Calculations on a freestanding HfO2 thin film with (111) orientation and 5 cation layers derived from the R3 bulk structure (indexed on a 5.1 × 5.1 × 5.1 Å cell, with 1 × (OH⁻ added on the positive face and H⁺ added on the negative face) per 44 Å² cell, faces named by its polarization as cut) with PBEsol on r2SCAN+rVV10 geometries (remark: not checked against measurements; the film left that phase as it relaxed, and what it became depends on the search; sensitive to the arrangement of H) yield a ΔE_vac (P+ surface minus P− surface) of 0.51 eV.
Calculations on a freestanding (111)-oriented ZrO2 thin film 5 cation layers thick, cut from the ferroelectric orthorhombic Pca2_1 phase (polar axis c, with 2 H2O taken up on each face per 46 Å² cell) with r2SCAN on r2SCAN+rVV10 geometries (remark: not checked against measurements; it may have no barrier to the lower form; sensitive to the arrangement of H; only metastable) yield a ΔE_vac (P+ surface minus P− surface) of -1.28 eV.
Calculations on a freestanding (011)-oriented Hf0.5Zr0.5O2 thin film 4 cation layers thick, cut from the ferroelectric orthorhombic Pca2_1 phase (polar axis c, Hf and Zr in alternate planes, with 3 H2O taken up on each face and 1 × (H⁺ taken off on the positive face and H⁺ added on the negative face) per 37 Å² cell) with HSE06 on r2SCAN+rVV10 geometries (remark: not checked against measurements; sensitive to the arrangement of H) yield a ΔE_vac (P+ surface minus P− surface) of 0.92 eV and an ionisation energy change ΔIE from the bare film (bulk band-edge reference, two-face average) of -0.01 eV.